Computed values

- non-crystalline In-Ga oxide of metal composition In:Ga = 1:5, O atom (bonded to 4 Ga; 2.84 Å from the defect) at an O vacancy holding one H (charge -1; as H on metal; the missing O was bonded to 1 In and 2 Ga; nearest metals Ga at 1.4 Å, Ga at 1.6 Å, In at 2.4 Å, Ga at 2.9 Å and Ga at 3.4 Å): LAK on r2SCAN geometries (remark: such values missed their lab check; a learned potential made the glass; metals trap two of the electrons, and in HSE06 such forms are almost never as stable as charge +1) ¹⁷O quadrupolar coupling constant C_Q 1.92 MHz
- non-crystalline Ga-Zn oxide of metal composition Ga:Zn = 1:5, O atom (bonded to 4 Zn at 1.93 to 2.11 Å), defect-free, melt-quenched sample 4: LAK on r2SCAN geometries (remark: such values missed their lab check; a learned potential made the glass) ¹⁷O quadrupolar coupling constant C_Q -2.23 MHz
- non-crystalline In-Ga oxide of metal composition In:Ga = 2:1, O atom (bonded to 1 In and 2 Ga; 3.03 Å from the defect) at an O vacancy (charge 0; the missing O was bonded to 2 In and 1 Ga; nearest metals In at 1.6 Å, Ga at 1.7 Å, In at 2.6 Å, In at 3.3 Å and In at 3.6 Å): r2SCAN (remark: such values missed their lab check; a learned potential made the glass) ¹⁷O quadrupolar coupling constant C_Q 5.58 MHz, η (EFG) 0.27
- non-crystalline Ga-Zn oxide of metal composition Ga:Zn = 1:1, O atom (bonded to 2 Ga and 1 Zn at 1.82 to 1.99 Å), defect-free, melt-quenched sample 8: LAK on r2SCAN geometries (remark: such values missed their lab check; a learned potential made the glass; the sign means little, as η is near 1) ¹⁷O quadrupolar coupling constant C_Q -3.44 MHz
- non-crystalline Ga-Zn oxide of metal composition Ga:Zn = 5:1, O atom (bonded to 3 Ga; 2.70 Å from the defect) at an O vacancy (charge +2; the missing O was bonded to 3 Ga; nearest metals Ga at 2.6 Å, Ga at 2.7 Å, Ga at 2.8 Å, Ga at 3.0 Å and Ga at 3.4 Å): HSE06 on r2SCAN geometries (remark: such values missed their lab check; a learned potential made the glass) ¹⁷O quadrupolar coupling constant C_Q 4.99 MHz
- non-crystalline In-Ga oxide of metal composition In:Ga = 1:1, O atom (bonded to 2 In and 1 Ga; 3.45 Å from the defect) at an O vacancy holding one H (charge -1; as H on metal; the missing O was bonded to 1 In and 2 Ga; nearest metals Ga at 2.0 Å, Ga at 2.2 Å, In at 2.3 Å, In at 2.8 Å and In at 3.5 Å): LAK on r2SCAN geometries (remark: such values missed their lab check; a learned potential made the glass; metals trap two of the electrons, and in HSE06 such forms are almost never as stable as charge +1; includes a lasting rearrangement of the glass) ¹⁷O quadrupolar coupling constant C_Q -4.07 MHz
- amorphous In-Ga oxide (In:Ga = 1:2), O atom (bonded to 1 In and 2 Ga at 1.83 to 2.06 Å), defect-free, quenched sample 8: r2SCAN with semicore states (remark: such values missed their lab check; a learned potential made the glass) ¹⁷O quadrupolar coupling constant C_Q 5.30 MHz
- a-In–Ga–Zn–O with cation ratio In:Ga:Zn = 1:4:1, O atom (bonded to 3 Ga; 2.34 Å from the defect) at an O vacancy (charge 0; the missing O was bonded to 3 Ga; nearest metals Ga at 1.5 Å, Ga at 1.7 Å, Ga at 2.5 Å, Ga at 3.3 Å and Ga at 3.5 Å): r2SCAN (remark: such values missed their lab check; a learned potential made the glass) ¹⁷O quadrupolar coupling constant C_Q 4.61 MHz, η (EFG) 0.25
- amorphous In-Ga-Zn oxide (In:Ga:Zn = 2:3:1), O atom (bonded to 3 In and 1 Ga; to 2 In and 1 Ga without the defect; 3.40 Å from the defect) at an O vacancy (charge +2; the missing O was bonded to 1 In and 2 Ga; nearest metals In at 2.0 Å, Ga at 2.3 Å, Ga at 2.5 Å, Ga at 3.5 Å and Ga at 3.7 Å): HSE06 on r2SCAN geometries (remark: such values missed their lab check; a learned potential made the glass; includes a lasting rearrangement of the glass) ¹⁷O quadrupolar coupling constant C_Q -2.65 MHz
- non-crystalline In-Zn oxide of metal composition In:Zn = 5:1, O atom (bonded to 3 In and 1 Zn; 2.59 Å from the defect) at an O vacancy holding one H (charge +1; as H on metal; the missing O was bonded to 2 In and 1 Zn; nearest metals Zn at 1.9 Å, In at 2.2 Å, In at 2.6 Å, Zn at 2.7 Å and In at 3.3 Å): LAK on r2SCAN geometries (remark: such values missed their lab check; a learned potential made the glass; includes a lasting rearrangement of the glass; the sign means little, as η is near 1) ¹⁷O quadrupolar coupling constant C_Q 0.58 MHz
- a-In–Ga–Zn–O with cation ratio In:Ga:Zn = 1:3:6, O atom (bonded to 1 Ga and 3 Zn; to 1 Ga and 2 Zn without the defect; 3.53 Å from the defect) at interstitial H (charge -1; as a hydroxyl; nearest metals Zn at 2.4 Å, In at 2.6 Å, Ga at 2.6 Å, Ga at 2.6 Å and Zn at 2.7 Å): LAK on r2SCAN geometries (remark: such values missed their lab check; a learned potential made the glass; metals trap two of the electrons, and in HSE06 such forms are almost never as stable as charge +1) ¹⁷O quadrupolar coupling constant C_Q 1.75 MHz
- a-In–Ga–Zn–O with cation ratio In:Ga:Zn = 3:2:1, O atom (bonded to 3 In and 1 Ga; 3.07 Å from the defect) at interstitial H (charge +1; as a hydroxyl; nearest metals Zn at 2.4 Å, Ga at 2.5 Å, Zn at 2.5 Å, In at 2.9 Å and In at 3.1 Å): HSE06 on r2SCAN geometries (remark: such values missed their lab check; a learned potential made the glass) ¹⁷O quadrupolar coupling constant C_Q -2.76 MHz
- amorphous InGaZnO4 (cooled at 3 K/ps), O atom (bonded to 1 In, 1 Ga and 1 Zn; 2.85 Å from the defect) at an O vacancy (charge 0; the missing O was bonded to 1 In, 1 Ga and 1 Zn; nearest metals Ga at 1.6 Å, Zn at 1.6 Å, In at 1.9 Å, Ga at 3.5 Å and Ga at 3.6 Å): HSE06 on r2SCAN geometries (remark: such values missed their lab check; a learned potential made the glass) ¹⁷O quadrupolar coupling constant C_Q 5.50 MHz
- a-In–Ga–Zn–O with cation ratio In:Ga:Zn = 2:1:2, O atom (bonded to 3 In and 1 Zn; to 2 In and 1 Zn without the defect; 2.51 Å from the defect) at interstitial H (charge -1; as H on metal; nearest metals In at 1.8 Å, In at 2.0 Å, Zn at 2.4 Å, Zn at 2.7 Å and In at 3.2 Å): HSE06 on r2SCAN geometries (remark: such values missed their lab check; a learned potential made the glass; usually not the lowest form at this charge) ¹⁷O quadrupolar coupling constant C_Q 1.75 MHz
- a-In–Ga–Zn–O with cation ratio In:Ga:Zn = 1:1:2, O atom (bonded to 2 In and 2 Zn at 1.98 to 2.18 Å), defect-free, melt-quenched sample 8: LAK on r2SCAN geometries (remark: such values missed their lab check; a learned potential made the glass) ¹⁷O quadrupolar coupling constant C_Q -2.40 MHz
- non-crystalline In-Zn oxide of metal composition In:Zn = 1:3, O atom (bonded to 4 Zn; 3.07 Å from the defect) at two interstitial H from a split H2 (charge 0; as one H on metal and a hydroxyl; the metals nearest to either H are Zn at 1.6 Å, Zn at 1.7 Å, Zn at 2.5 Å, Zn at 2.5 Å and In at 2.7 Å): HSE06 on r2SCAN geometries (remark: such values missed their lab check; a learned potential made the glass; includes a lasting rearrangement of the glass) ¹⁷O quadrupolar coupling constant C_Q -1.51 MHz